crystal & space group & case & functional & remark & result \\
\hline
KNO3 (nitrate of potash) & R32, rhombohedral & - & DFT-PBEsol & without LO-TO splitting & ω_max(Γ) 1364 cm-1 \\
YBi3Se4F4 & P3m1, trigonal & - & HSE06+D3(BJ) & - & volume per atom 20.4 A^3/atom \\
barium iridium zinc oxide (Ba2IrZnO6) & Fm-3m, cubic & at a pressure of 12 GPa & PBEsol+SOC & not the ground state & density of states within about 0.2 eV of the Fermi energy 0.625 states/eV per atom; largest local magnetic moment (spin contribution) 0.000 Bohr magnetons \\
calcium copper fluoride (CaCuF6) & R-3, rhombohedral & -1.6% (0001) biaxial strain & SevenNet-l3i5 (machine-learned potential) & without LO-TO splitting & ω_max(Γ) 484 cm-1 \\
GaSbTe3 & P21/m, monoclinic & - & DFT-HSE06 & - & calculated band gap Eg 0.29 eV \\
CoCu2SiSe4 & I-42m, tetragonal & - & BEEF-vdW & not the ground state & magnetic moment 0.37 μB/atom \\
AlBP2 & R3m, rhombohedral & at a pressure of 1.5 GPa & PET-OMAD-S (machine-learned potential) & - & volume per atom 15.6 A^3/atom \\
sodium silver telluride (NaAgTe) & Cmme, orthorhombic & - & DFT (LDA) & - & volume per atom 28.3 A^3/atom \\
PtCu2Sn2 intermetallic & P-6m2, hexagonal & - & PET-MAD-S 1.6 (machine-learned potential) & - & volume per atom 18.2 A^3/atom \\
Li5PS & P4/mmm & +0.8% uniaxial strain along [001] & DFT-r2SCAN & - & E(ε) − E(0) 0.175 meV per atom; σ (uniaxial, tension positive) 0.499 GPa \\
ZrCuAg intermetallic & P4/nmm, tetragonal & - & MACE-MPA-0 (machine-learned potential) & doubtful: it relaxed to a cell whose proportions differ from the given one's by over 8% & formation energy -0.07 eV per atom \\
rubidium magnesium zinc selenide (Rb2MgZn2Se4) & C2/m, monoclinic & - & DFT-r2SCAN & doubtful & hole effective mass (harmonic mean over directions) 1.226 m₀ \\
B2PAs & P-4m2, tetragonal & at a pressure of 4 GPa & DFT-r2SCAN & - & volume per atom 12.3 A^3/atom \\
lithium potassium iodide (Li2KI3) & P-4m2, tetragonal & at a pressure of 4 GPa & DFT-r2SCAN & without LO-TO splitting & ω_max(Γ) 425 cm-1 \\
MoCu intermetallic & Amm2, orthorhombic & constrained to the MoAg lattice & DFT-HSE06 & - & calculated band gap Eg 0.00 eV \\
CoTe (cobalt monotelluride) & P63/mmc, hexagonal & - & DFT (LDA) & - & density of states within about 0.4 eV of the Fermi energy 0.891 states/eV per atom \\
Si2C3 & I-4m2, tetragonal & at a pressure of 2.5 GPa & DFT-PBEsol & - & frequency of the lowest Γ-point optical mode (negative values denote imaginary frequencies) 226.0 cm-1; κl,avg (300 K) 84.99 W m-1 K-1; lattice thermal conductivity κ⊥ (normal to c) at 300 K 91.90 W m-1 K-1; isotropic average of the lattice thermal conductivity tensor at 300 K in the absence of isotopic disorder 90.48 W m-1 K-1 \\
ordered Sn0.25Ge0.75 & P-4m2, tetragonal & +1% (001) biaxial strain & DFT-PBEsol & - & volume per atom 25.9 A^3/atom \\
cesium beryllium antimonide (Cs4BeSb2) & R-3m, rhombohedral & - & DFT-HSE06 & - & calculated band gap Eg 1.62 eV \\
Sc2S2Te & Immm, orthorhombic & +1.5% (100) biaxial strain & evGW0@PBEsol & - & calculated band gap Eg 2.10 eV \\
ordered Rb0.2Cs0.6K0.2F & Cm, monoclinic & - & DFT-r2SCAN & - & volume per atom 24.5 A^3/atom \\
PdO2F & C2221, orthorhombic & - & SevenNet-0 (machine-learned potential) & - & frequency of the lowest Γ-point optical mode (negative values denote imaginary frequencies) 88.15 cm-1 \\
InGa2Al & R-3m & - & PET-MAD-S 1.6 (machine-learned potential) & - & frequency of the lowest Γ-point optical mode (negative values denote imaginary frequencies) -31.29 cm-1 \\
hafnium ruthenium arsenide (HfRu2As2) & I4/mmm, tetragonal & - & LAK & - & density of states within about 0.2 eV of the Fermi energy 0.362 states/eV per atom \\